Simulation summary

Within r2SCAN+rVV10//rev-vdW-DF2, the elementary step HfH(NH₂)* → HfH* + NH₂* on HfN(100) with mixed Hf/N termination (remark: this method puts whole depositions too far uphill) is found to have a reaction energy (each species adsorbed separately) of 1.24 eV. The reaction Se-Se + HBr → Se-Br + H-Se of one molecule with one Se-Se bond in amorphous GeSe2 (at one 2.34 Å bond picked for a low transition state and for a low product, with the attacked Se bonded to 1 Se and 1 Ge, and the leaving Se to 1 Se and 1 Ge at an angle of 101° to the bond) was studied in r2SCAN on r2SCAN+rVV10 geometries (remark: the same calculation in r2SCAN+rVV10 missed its lab check on reaction energies; a learned potential made the glass; counted from a lower form of the glass), where its reaction energy (from the free gas and the empty glass, negative if favourable) equals 0.17 eV. Within rev-vdW-DF2, the reaction AlH3* → AlH2* + H* on Al/Ru-terminated RuAl(110) (remark: this method puts whole depositions too far uphill) is found to have a reaction energy (each species adsorbed separately) of 0.04 eV. Within RPBE//rev-vdW-DF2, the reaction Al(CH3CH(CH2)CH3)Cl* → Al(CH3CH(CH2)CH3)* + Cl* on Al/Cu-terminated θ-CuAl2(101) (remark: this method puts whole depositions too far uphill) is found to have a reaction energy (each species adsorbed separately) of -0.11 eV. Within RPBE//rev-vdW-DF2, the reaction Al(acac)I* → AlI* + acac* on Al-terminated Ni2Al3(10-11) (acac: acetylacetonate) (remark: this method puts whole depositions too far uphill) is found to have a reaction energy (each species adsorbed separately) of -0.25 eV. the Ir(CH₂CHCHCH₂)* + O* → Ir(CH₂CHCHCH)* + OH* step on the (100) surface of Ir was studied in optB88-vdW//rev-vdW-DF2 (remark: this method puts whole depositions too far uphill), where its reaction energy (each species adsorbed separately) equals -0.06 eV. The etch step (*Si)SiI3 → *SiI + SiI2(g) (SiI2 leaving; once the site has reacted with 2 HI) on H-terminated Si(100)-(2×1) (one H per dimer atom) (A_cell = 1.18 nm²) was studied in RPBE//r2SCAN+rVV10 (remark: r2SCAN+rVV10 missed its lab check on desorption; may include the relief of strain in an etched pit), where its reaction energy (to the separated products) equals 0.21 eV and its desorption energy of the gaseous product equals -0.17 eV. Within rev-vdW-DF2//r2SCAN+rVV10, the reaction Te (adatom) + Sb (top layer) → Te (top layer) + Sb (adatom) (an adatom's exchange into the top layer) on clean GaSb (110) (in-plane supercell area 1.58 nm²) (remark: not checked against measurements) is found to have a reaction energy of -0.33 eV. the reaction Zr(N(CH3)2)3(Cp)* → Zr(cyclo[CCHCHCHCH])(N(CH3)2)3* + H* on Si-terminated ZrSi2(021) (axes c < a < b) was studied in r2SCAN+rVV10//rev-vdW-DF2 (remark: this method puts whole depositions too far uphill), where its reaction energy (each species adsorbed separately) equals -1.29 eV. Within r2SCAN+rVV10, the etch step (*C)2(*CH)CH + Cl(g) → (*C)2(*CH)C• + HCl(g) (Cl• taking H) on diamond(100)-(2×1), with one H on each dimer atom (1.01 nm² cell) (remark: not checked against measurements; without the halogen atom's spin-orbit coupling) is found to have a reaction energy (from the separated reactants to the separated products) of -0.03 eV. the dissociation of adsorbed CH₂ into adsorbed CH and H on Rh(100) was studied in optB88-vdW//rev-vdW-DF2 (remark: not checked against measurements), where its reaction energy (each species adsorbed separately) equals -0.76 eV. The etch step (*Ge)3Ge• + BCl3(g) → (*Ge)3GeCl + BCl2(g) (the dangling bond taking Cl from BCl3) on H-covered Ge(111) with one adatom bound to each topmost Ge (A_cell = 1.25 nm²) was studied in HSE06-D3(BJ)//r2SCAN+rVV10 (remark: not checked against measurements), where its reaction energy (from the separated reactants to the separated products) equals 1.24 eV, its reaction energy (from the separated reactants to the adsorbed products, before desorption) equals 0.92 eV and its desorption energy of the gaseous product equals 0.32 eV. AlH(CH₃)₂* → Al(CH₃)₂* + H* on NiAl(110) (Al/Ni-terminated) with 2.4 nm⁻² of preadsorbed acetylacetonate (1.64 nm² cell, acac: acetylacetonate) was studied in optB88-vdW//rev-vdW-DF2 (remark: this method puts whole depositions too far uphill; an adsorbed state may be short-lived; the layer rearranges into a lower form than its reference), where its reaction energy (each species adsorbed separately) equals -0.52 eV. The reaction N-SiH(NMe2)2* + NH2 → N-SiH(NH2)(NMe2)* + NMe2 (ligand's substitution by a radical; following N-H* + SiH(NMe2)3 → N-SiH(NMe2)2* + HNMe2; the grafted Si is bonded to one NH of the surface) on beta-Si₃N₄ (0001) surface, 6.0 NH₂/nm² + 6.0 NH/nm² (in-plane supercell area 1.50 nm²) was studied in HSE06-D3(BJ)//r2SCAN+rVV10 (remark: not checked against measurements), where its reaction energy (from the separated reactants to the separated products) equals -0.57 eV, its reaction energy (from the separated reactants to the adsorbed products, before desorption) equals -0.98 eV and its desorption energy of the gaseous product equals 0.41 eV. the splitting of CHNC* into CH* and CN* on the scandium/silicon-terminated (010) face of ScSi (c the shortest axis, b the longest) was studied in r2SCAN+rVV10//rev-vdW-DF2 (remark: not checked against measurements), where its reaction energy (each species adsorbed separately) equals -1.24 eV. Within r2SCAN+rVV10//rev-vdW-DF2, the surface reaction CH₃N(CH₃)CH₂C(CH₂)O_ads → CH₃N(CH₃)CHC(CH₂)O_ads + H_ads on NiSi(010) terminated by both Ni and Si atoms (axis convention b < a < c) (remark: not checked against measurements) is found to have a reaction energy (each species adsorbed separately) of -0.74 eV. Within rev-vdW-DF2//r2SCAN+rVV10, the reaction O-SiHCl2* + OH → O-SiHCl(OH)* + Cl (ligand's substitution by a radical; following O-H* + SiHCl3 → O-SiHCl2* + HCl; the grafted Si is bonded to one O of the surface) on α-cristobalite SiO2(101) with 4.9 single silanols per nm² (1.63 nm² cell) (remark: not checked against measurements) is found to have a reaction energy (from the separated reactants to the separated products) of -1.19 eV, a reaction energy (from the separated reactants to the adsorbed products, before desorption) of -1.36 eV and a desorption energy of the gaseous product of 0.17 eV. Within RPBE//rev-vdW-DF2, the reaction AlHCl* → AlH* + Cl* on Al/Cu-terminated η2-CuAl(001) (axes b < c < a) (remark: this method puts whole depositions too far uphill) is found to have a reaction energy (each species adsorbed separately) of 0.02 eV. the NH₃* + F* → NH₂* + HF* step on the (111) surface of Pt was studied in rev-vdW-DF2 (remark: not checked against measurements), where its reaction energy (each species adsorbed separately) equals 0.07 eV. The etch step XeF2(g) → F (on 1 Mo) + XeF (near the surface, with no covalent bond to it) (XeF2 breaking its Xe-F bond) on bare β-Mo2N(001) (1.44 nm² cell) was studied in rev-vdW-DF2//r2SCAN+rVV10 (remark: not checked against measurements; its electronic state is in doubt; r2SCAN+rVV10's magnetism here may be an artefact; the surface is metastable, as it has a lower form), where its reaction energy (from the separated reactants to the product) equals -3.62 eV. Within rev-vdW-DF2, the reaction MoO2(CH3)I* → MoO2I* + CH3* on Mo(111) (remark: this method puts whole depositions too far uphill; a pose with a barely broken bond is lower) is found to have a reaction energy (each species adsorbed separately) of -0.29 eV. the elementary step N₂H₄* → NH₂NH* + H* on CH₃-covered Ru(0001) with 5.9 preadsorbed CH₃ per nm² (slab cell with a surface area of 1.02 nm²) was studied in RPBE//rev-vdW-DF2 (remark: not checked against measurements), where its reaction energy (each species adsorbed separately) equals -0.58 eV. Within optB88-vdW//rev-vdW-DF2, the reaction SiHCl3* → SiHCl2* + Cl* on Ru/Si-terminated CsCl-type RuSi(110) precovered with 14.4 Si per nm² (0.97 nm² cell) (remark: not checked against measurements; the surface itself rearranges) is found to have a reaction energy (each species adsorbed separately) of -0.68 eV. Within optB88-vdW//rev-vdW-DF2, the splitting of surface-bound SiH₃Cl into adsorbed SiH₃ and one chlorine adatom on the silicon-terminated (112) face of tetragonal MoSi₂ precovered with 6.5 bromine atoms per square nanometer (slab cell with a surface area of 1.24 nm²) (remark: not checked against measurements; the surface itself rearranges; the layer rearranges into a higher form than its reference, and a lower one may exist; the layer has a lower arrangement that the search missed) is found to have a reaction energy (each species adsorbed separately) of 0.13 eV.